Simulation summary

crystal, case, method, remark, result
amorphous oxide of In and Ga in the atomic ratio 2:1, "O atom (neighbours In at 2.17 Å (which has 5 O), In at 2.18 Å (6 O), In at 2.18 Å (5 O), In at 2.29 Å (6 O)), quenched structure 7, no defects, broadening of 1 eV, energy axis shifted so the ZnO peak matches experiment", r2SCAN with half a core hole, not checked against measurements; a learned potential made the glass, O K-edge absorption cross section at the 1st of 2 peaks 1.49 Mb; O K-edge absorption cross section at the 2nd of 2 peaks 1.01 Mb
"amorphous multicomponent oxide with In, Ga and Zn cations in a mole ratio of 3:2:1", "O atom (neighbours Ga at 1.84 Å (which has 4 O), Zn at 1.96 Å (4 O), In at 2.04 Å (4 O); 2.72 Å from the defect) at an O vacancy (charge +2; the missing O was bonded to 2 In and 1 Zn; nearest metals In at 2.3 Å, In at 2.6 Å, Zn at 2.8 Å, Ga at 2.9 Å and Ga at 3.4 Å), spectral broadening 1 eV, measured ZnO peak used as the energy calibration standard", r2SCAN with a full core hole, not checked against measurements; a learned potential made the glass, O K-edge absorption cross section at the 1st of 3 peaks 1.08 Mb; O K-edge absorption cross section at the 2nd of 3 peaks 0.93 Mb; peak absorption cross section σ_peak at the oxygen K edge (3rd peak out of 3) 0.48 Mb